Computed values

Within r²SCAN+rVV10, Bi2In6Pd (space group P-62m, hexagonal) is found to have a size of the Bi NMR quadrupolar coupling C_Q of 163 MHz and a highest pure quadrupole resonance frequency of bismuth of 27.2 MHz.